Calculated properties

r²SCAN+rVV10 run on otherwise clean Ge(001)-2×1, reaction Br* + H* → HBr(g) (recombinative desorption) at facing atoms of two dimer rows (Ge-Br and Ge-H), 2.56 nm² cell (remark: this method missed its lab check on barriers; no saddle was found) finished: activation energy E_a = 1.83 eV
ωB97M-V//r²SCAN+rVV10 with a CCSD(T) cluster correction run on α-cristobalite SiO2(101) with 4.9 single silanols per nm², reaction O-V(NEtMe)3* → O-VH(NEtMe)2* + MeN=CHMe (β-hydride elimination; following O-H* + V(NEtMe)4 → O-V(NEtMe)3* + HNEtMe; the grafted V is bonded to one O of the surface), 1.63 nm² cell (remark: not checked against measurements) finished: activation energy E_a = 1.94 eV, reverse activation barrier measured from the adsorbed final state = 0.44 eV, ΔE‡_overall, largest rise from any state to a subsequent one, desorption step included = 2.31 eV
rev-vdW-DF2//r²SCAN+rVV10 run on (2×1)-reconstructed Si(001) slab with the remaining surface sites capped by H atoms, reaction I* + H* → HI(g) (recombinative desorption) at neighbouring atoms of two dimers in one row (Si-I and Ge-H), A_cell = 2.36 nm² (remark: r2SCAN+rVV10 missed its lab check on barriers; no saddle was found) finished: E_a = 2.90 eV
rev-vdW-DF2//r²SCAN+rVV10 run on OH-terminated a-Al2O3, 7.2 OH/nm², etch step *Al + *OH + HI(g) → *Al-I + H2O(g) (HI turning OH into H2O), 1.11 nm² slab cell (remark: not checked against measurements; a higher saddle may lie on the way; a lower path may exist; one patch of a glass that a learned potential made; other bonds change too; the saddle covers only a later part of the step; the surface is metastable, as it has a lower form) finished: E_TS − E_IS = 0.02 eV, transition state energy with respect to the separated reactants = -0.47 eV
HSE06-D3(BJ)//r²SCAN+rVV10 run on β-Si3N4(0001) with a mixed termination of 6.0 NH2 nm⁻² and 6.0 NH nm⁻², etch step (*N)2(*NH)Sn(NH2) + HF(g) → (*N)2(*NH)SnF + NH3(g) (HF replacing NH2; Sn in place of the reacting Si atom), A_cell = 1.50 nm² (remark: r2SCAN+rVV10 missed its lab check on barriers) finished: activation barrier relative to the adsorbed reactants = 0.35 eV, TS energy relative to isolated reactants = -0.49 eV, E(TS) − E(adsorbed products) = 0.29 eV
ωB97M-V//r²SCAN+rVV10 with a CCSD(T) cluster correction run on diamond(001) (2×1), H-covered apart from the site, reaction H2O(g) → OH* + H* (dissociative adsorption) at the two atoms of one dimer (bare C and bare C), in-plane supercell area 1.01 nm² (remark: r2SCAN+rVV10 missed its lab check on barriers) finished: activation barrier relative to the adsorbed state = 1.23 eV, E_TS relative to separated reactants = 0.94 eV, ΔE‡_rev = 3.83 eV
RPBE//r²SCAN+rVV10 run on Au(111) at zero adsorbate coverage, etch step SF6(g) → F (on 2 Au) + SF5 (on 2 Au), where the SF5 is held only through its F, with no bond from its S to the surface (SF6 breaking its S-F bond), 1.16 nm² slab cell (remark: not checked against measurements; a higher saddle may lie on the way; the saddle covers only a later part of the step; the saddle may be that of another motion) finished: activation barrier relative to the adsorbed state = 0.98 eV, transition state energy with respect to the separated reactants = 1.16 eV, max_(i<j) (E_j − E_i) along the reaction path = 1.16 eV
HSE06-D3(BJ)//r²SCAN+rVV10 run on F-covered Si(110) with one adatom bound to each topmost Si, etch step (*Si)SiF3 + H2O(g) → *SiH + SiF3(OH)(g) (H2O breaking the last Si-Si back bond; once the site has reacted with 2 F2), A_cell = 1.25 nm² (remark: r2SCAN+rVV10 missed its lab check on barriers) finished: activation barrier relative to the adsorbed reactants = 0.86 eV, TS energy relative to isolated reactants = 0.67 eV
r²SCAN+rVV10 run on clean wurtzite ZnO(10-10) surface, ligand transfer O* + SOBr2 → O-SOBr* + Br*, which hands Br to a top Zn atom (originally bonded to 3 O), 1.34 nm² slab cell (remark: not checked against measurements; a higher saddle may lie on the way; a lower path may exist; other bonds change too; the saddle covers only a later part of the step) finished: E_TS − E_IS = 0.08 eV, transition state energy with respect to the separated reactants = -3.11 eV
RPBE//r²SCAN+rVV10 run on monoclinic ZrO2(-111) with a bridging hydroxyl coverage of 4.5 OH/nm², reaction O-Zr(C5H5)(NMe2)2* + O3 → O-Zr(C5H5)(NMe2)(NMeCH2-OOOH)* (oxidant's insertion; following O-H* + ZrCp(NMe2)3 → O-Zr(C5H5)(NMe2)2* + HNMe2; the grafted Zr is bonded to two O of the surface), in-plane supercell area 1.33 nm² (remark: not checked against measurements; a barrierless path may exist; a lower path may exist; a spin crossing wasn't calculated; an electron probably moves on adsorption; one determinant describes ozone poorly; other bonds change too; the surface has already gained unpaired spins) finished: activation barrier relative to the adsorbed state = 0.71 eV
HSE06-D3(BJ)//r²SCAN+rVV10 run on otherwise H-saturated Ge(001)(2×1), reaction AsH2C(CH3)3(g) → AsHC(CH3)3* + H* (dissociative adsorption; AsHC(CH3)3 goes to the Ge atom and H to the Sn atom) at the two atoms of one dimer (bare Ge and bare Sn), in-plane supercell area 2.56 nm² (remark: r2SCAN+rVV10 missed its lab check on barriers) finished: activation barrier relative to the adsorbed state = 0.95 eV, E_TS relative to separated reactants = -0.57 eV, ΔE‡_rev = 1.23 eV
rev-vdW-DF2//r²SCAN+rVV10 run on bare Pd(111), reaction NH3 → NH2* + H* (dissociative adsorption), 1.05 nm² cell (remark: r2SCAN+rVV10 missed its lab check on barriers; its electronic state is in doubt) finished: activation barrier relative to the adsorbed state = 1.50 eV, E_TS relative to separated reactants = 0.52 eV, ΔE‡_rev = 1.10 eV